Simulation summary

Mn₂Cl₂BrI (space group Cm), neutral I vacancy, pure-element reservoirs, 24-atom supercell by r2SCAN+rVV10 => E_f 3.3 eV
Y3SnC (space group R-3m) by r²SCAN => density of states N(E) averaged over approximately EF ± 0.4 eV 0.413 states/eV per atom
SrCaSn, (110) film, about 11 Å thick, with Pb for the outermost Ca by TASK => ionization energy 3.3 eV
Sc₄Mg₅Ca (space group P4/mmm), neutral Mg vacancy (site 2 of 3), pure-element reservoirs, 40-atom supercell by r²SCAN => E_f 1.6 eV
Pt₃PdTi₄ (space group Fmm2) by mBEEF => density of states N(E) averaged over approximately EF ± 0.4 eV 0.905 states/eV per atom
L12 Ni₃Fe (space group Pm3̄m) by LDA (remark: doubtful: it includes the strain energy of another functional's geometry) => mixing enthalpy (reference states: Ni and Fe, both in space group Fm3̄m) -108.5 meV atom⁻¹
HgAgSCl (space group Pmma) by HSE06 => formation energy per atom -0.5 eV/atom
Ca2Pt3Cu (space group R-3m) by r²SCAN => bulk modulus B0 129 GPa
SnSc₄C₂Se (space group P6̄m2) by LDA => density of states N(E) averaged over approximately EF ± 0.2 eV 0.261 states/eV per atom
Ni₄CaSb₂ (space group P4₂/mnm) by GGA-PBEsol => formation energy per atom -0.4 eV/atom
SnTa₂O₆ (space group C2/c), Cr at the Ta position, 1-in-8 replacement by PBEsol+U => M_tot per cell 1.015 μB, largest local magnetic moment (spin contribution) 2.014 μB
W₂V(001) surface (space group I4/mmm), slab thickness = 4.6 Å by PET-OMat-S (machine-learned potential) => surface energy σ 3.6 J/m2
Nb₅HfC₄ (space group P1̄) by rev-vdW-DF2 => density of states N(E) averaged over approximately EF ± 0.4 eV 0.449 states/eV per atom
PtCoFe₂ (space group I4̄m2) by GGA-PBEsol => density of states N(E) averaged over approximately EF ± 0.4 eV 1.080 states/eV per atom, spin polarization near the Fermi level -31.41 %, largest local magnetic moment (spin contribution) 2.718 μB
TiMgLi₂O₄ (space group I4̄m2) by GGA-PBEsol => calculated maximum gap around the Fermi energy 1.902 eV, calculated HOMO-LUMO energy gap ΔEHL 1.902 eV
GaPt₂Mg (space group P6₃/mmc) by rev-vdW-DF2 (remark: doubtful: it includes the strain energy of another functional's geometry) => formation energy per atom -0.6 eV/atom